Simulation summary

Pu3TlO9 in P-1 was studied in r2SCAN+U, where its average atomic basin volume of thallium from Bader analysis equals 34.6 Å³, its average atomic basin volume of plutonium from Bader analysis equals 14.9 Å³ and its average atomic basin volume of oxygen from Bader analysis equals 15.9 Å³.
C22H28N2O6 in P-1 was studied in r2SCAN+rVV10, where its average atomic basin volume of carbon from Bader analysis equals 10.2 Å³, its average atomic basin volume of hydrogen from Bader analysis equals 5.4 Å³, its average atomic basin volume of oxygen from Bader analysis equals 15.9 Å³ and its average atomic basin volume of nitrogen from Bader analysis equals 12.9 Å³.
Within r2SCAN+U, V2O3 in P1 is found to have an average atomic basin volume of vanadium from Bader analysis of 8.1 Å³ and an average atomic basin volume of oxygen from Bader analysis of 11.9 Å³.
Y2Cr2Ge2C in C2/m was studied in r2SCAN meta-GGA, where its average atomic basin volume of yttrium from Bader analysis equals 15.3 Å³, its average atomic basin volume of chromium from Bader analysis equals 13.0 Å³, its average atomic basin volume of germanium from Bader analysis equals 24.5 Å³ and its average atomic basin volume of carbon from Bader analysis equals 15.9 Å³.
Within r2SCAN meta-GGA, ScNiIO6 in P-31c is found to have an average atomic basin volume of nickel from Bader analysis of 9.7 Å³, an average atomic basin volume of scandium from Bader analysis of 8.3 Å³, an average atomic basin volume of iodine from Bader analysis of 8.4 Å³ and an average atomic basin volume of oxygen from Bader analysis of 12.5 Å³.
Within r2SCAN+U, Ba3GaPu2O9 in P3 is found to have an average atomic basin volume of barium from Bader analysis of 23.0 Å³, an average atomic basin volume of gallium from Bader analysis of 7.3 Å³, an average atomic basin volume of plutonium from Bader analysis of 14.6 Å³ and an average atomic basin volume of oxygen from Bader analysis of 13.6 Å³.
Within r2SCAN meta-GGA, InNaCl2F2 in P2/c is found to have an average atomic basin volume of sodium from Bader analysis of 9.2 Å³, an average atomic basin volume of indium from Bader analysis of 12.8 Å³, an average atomic basin volume of chlorine from Bader analysis of 29.2 Å³ and an average atomic basin volume of fluorine from Bader analysis of 17.6 Å³.
V3O4F2 in P-1 was studied in r2SCAN+U, where its average atomic basin volume of vanadium from Bader analysis equals 7.7 Å³, its average atomic basin volume of oxygen from Bader analysis equals 12.3 Å³ and its average atomic basin volume of fluorine from Bader analysis equals 11.4 Å³.
Within r2SCAN+U, NpRhO4 in I4_1md is found to have an average atomic basin volume of rhodium from Bader analysis of 12.2 Å³, an average atomic basin volume of neptunium from Bader analysis of 14.9 Å³ and an average atomic basin volume of oxygen from Bader analysis of 12.4 Å³.
Within r2SCAN meta-GGA, AlCo2Ge2 in P-3m1 is found to have an average atomic basin volume of cobalt from Bader analysis of 14.5 Å³, an average atomic basin volume of aluminum from Bader analysis of 6.0 Å³ and an average atomic basin volume of germanium from Bader analysis of 15.6 Å³.
Within r2SCAN+U, SrCoC2O6 in P-1 is found to have an average atomic basin volume of strontium from Bader analysis of 16.9 Å³, an average atomic basin volume of cobalt from Bader analysis of 9.2 Å³, an average atomic basin volume of carbon from Bader analysis of 3.2 Å³ and an average atomic basin volume of oxygen from Bader analysis of 13.9 Å³.
Hf6CoAl2 in P-62m was studied in r2SCAN meta-GGA, where its average atomic basin volume of hafnium from Bader analysis equals 18.1 Å³, its average atomic basin volume of cobalt from Bader analysis equals 20.3 Å³ and its average atomic basin volume of aluminum from Bader analysis equals 22.8 Å³.
Within r2SCAN meta-GGA, Pt2Yb2Li in Immm is found to have an average atomic basin volume of lithium from Bader analysis of 3.3 Å³, an average atomic basin volume of ytterbium from Bader analysis of 17.2 Å³ and an average atomic basin volume of platinum from Bader analysis of 31.4 Å³.
C22H40N10O8 in P-1 was studied in r2SCAN+rVV10, where its average atomic basin volume of carbon from Bader analysis equals 8.9 Å³, its average atomic basin volume of hydrogen from Bader analysis equals 4.2 Å³, its average atomic basin volume of oxygen from Bader analysis equals 18.3 Å³ and its average atomic basin volume of nitrogen from Bader analysis equals 15.7 Å³.
Ru2LaBa3O9 in P6_3/mmc was studied in r2SCAN meta-GGA, where its average atomic basin volume of barium from Bader analysis equals 23.8 Å³, its average atomic basin volume of lanthanum from Bader analysis equals 17.6 Å³, its average atomic basin volume of ruthenium from Bader analysis equals 9.9 Å³ and its average atomic basin volume of oxygen from Bader analysis equals 13.8 Å³.
Within r2SCAN meta-GGA, La6Mg2Ag in C2/m is found to have an average atomic basin volume of lanthanum from Bader analysis of 35.8 Å³, an average atomic basin volume of magnesium from Bader analysis of 20.4 Å³ and an average atomic basin volume of silver from Bader analysis of 37.4 Å³.
IrCeSi2 in Cmcm was studied in r2SCAN meta-GGA, where its average atomic basin volume of cerium from Bader analysis equals 19.7 Å³, its average atomic basin volume of iridium from Bader analysis equals 24.1 Å³ and its average atomic basin volume of silicon from Bader analysis equals 15.3 Å³.
Au3Y10As8O10 in I4 was studied in r2SCAN meta-GGA, where its average atomic basin volume of yttrium from Bader analysis equals 13.8 Å³, its average atomic basin volume of gold from Bader analysis equals 24.7 Å³, its average atomic basin volume of arsenic from Bader analysis equals 25.5 Å³ and its average atomic basin volume of oxygen from Bader analysis equals 15.0 Å³.
Within r2SCAN meta-GGA, Sc4CO2N in I4/mmm is found to have an average atomic basin volume of scandium from Bader analysis of 9.1 Å³, an average atomic basin volume of carbon from Bader analysis of 16.2 Å³, an average atomic basin volume of oxygen from Bader analysis of 12.4 Å³ and an average atomic basin volume of nitrogen from Bader analysis of 14.4 Å³.
In3CdNa3Br8 in R-3m was studied in r2SCAN+rVV10, where its average atomic basin volume of sodium from Bader analysis equals 9.6 Å³, its average atomic basin volume of cadmium from Bader analysis equals 17.2 Å³, its average atomic basin volume of indium from Bader analysis equals 31.5 Å³ and its average atomic basin volume of bromine from Bader analysis equals 39.4 Å³.
C12H7CuF5N in P-1 was studied in r2SCAN+rVV10, where its average atomic basin volume of nitrogen from Bader analysis equals 12.3 Å³, its average atomic basin volume of hydrogen from Bader analysis equals 6.6 Å³, its average atomic basin volume of copper from Bader analysis equals 22.9 Å³, its average atomic basin volume of carbon from Bader analysis equals 9.1 Å³ and its average atomic basin volume of fluorine from Bader analysis equals 15.4 Å³.
Within r2SCAN+rVV10, Np2CeK3S6 in C2/m is found to have an average atomic basin volume of potassium from Bader analysis of 21.1 Å³, an average atomic basin volume of cerium from Bader analysis of 20.6 Å³, an average atomic basin volume of neptunium from Bader analysis of 21.4 Å³ and an average atomic basin volume of sulfur from Bader analysis of 33.6 Å³.
Within r2SCAN+U, WSrF6 in P-1 is found to have an average atomic basin volume of strontium from Bader analysis of 17.2 Å³, an average atomic basin volume of tungsten from Bader analysis of 11.5 Å³ and an average atomic basin volume of fluorine from Bader analysis of 15.8 Å³.
La2Sc2Ge2C in I4/mmm was studied in r2SCAN meta-GGA, where its average atomic basin volume of lanthanum from Bader analysis equals 25.0 Å³, its average atomic basin volume of scandium from Bader analysis equals 11.0 Å³, its average atomic basin volume of germanium from Bader analysis equals 36.5 Å³ and its average atomic basin volume of carbon from Bader analysis equals 16.7 Å³.
Within r2SCAN+rVV10, Cs2N2Br in C2/m is found to have an average atomic basin volume of cesium from Bader analysis of 39.8 Å³, an average atomic basin volume of nitrogen from Bader analysis of 19.7 Å³ and an average atomic basin volume of bromine from Bader analysis of 47.7 Å³.
Within r2SCAN meta-GGA, Ni2Co in I4_1/amd is found to have an average atomic basin volume of cobalt from Bader analysis of 10.3 Å³ and an average atomic basin volume of nickel from Bader analysis of 10.7 Å³.
Al9Ni4Sc11 in Cmmm was studied in r2SCAN meta-GGA, where its average atomic basin volume of scandium from Bader analysis equals 11.9 Å³, its average atomic basin volume of nickel from Bader analysis equals 21.1 Å³ and its average atomic basin volume of aluminum from Bader analysis equals 23.8 Å³.
Within r2SCAN meta-GGA, Bi3SiO7 in P6_3 is found to have an average atomic basin volume of bismuth from Bader analysis of 17.3 Å³, an average atomic basin volume of silicon from Bader analysis of 2.8 Å³ and an average atomic basin volume of oxygen from Bader analysis of 14.0 Å³.
Fe6ZrGe6 in P6/mmm was studied in r2SCAN meta-GGA, where its average atomic basin volume of zirconium from Bader analysis equals 14.0 Å³, its average atomic basin volume of iron from Bader analysis equals 11.4 Å³ and its average atomic basin volume of germanium from Bader analysis equals 16.4 Å³.
Within r2SCAN meta-GGA, SnPt6Mg5 in Cmmm is found to have an average atomic basin volume of magnesium from Bader analysis of 5.2 Å³, an average atomic basin volume of platinum from Bader analysis of 24.8 Å³ and an average atomic basin volume of tin from Bader analysis of 15.8 Å³.
Within r2SCAN+rVV10, ordered Sr3Sb0.5AsP0.5 in P2_1/c is found to have an average atomic basin volume of strontium from Bader analysis of 23.6 Å³, an average atomic basin volume of antimony from Bader analysis of 63.6 Å³, an average atomic basin volume of arsenic from Bader analysis of 56.0 Å³ and an average atomic basin volume of phosphorus from Bader analysis of 48.0 Å³.
VNbCP in P-6m2 was studied in r2SCAN meta-GGA, where its average atomic basin volume of niobium from Bader analysis equals 11.8 Å³, its average atomic basin volume of vanadium from Bader analysis equals 8.5 Å³, its average atomic basin volume of carbon from Bader analysis equals 11.4 Å³ and its average atomic basin volume of phosphorus from Bader analysis equals 17.7 Å³.